DFT results

formula	space group	functional	result
SrPdRuGe<sub>2</sub>	I-4m2	DFT (PBEsol)	lowest zone-center optical phonon frequency (negative if imaginary) 122.7 cm⁻¹
KLiRhF6	P312	r2SCAN meta-GGA	cell length a 5.194 angstrom; cell length c 5.829 angstrom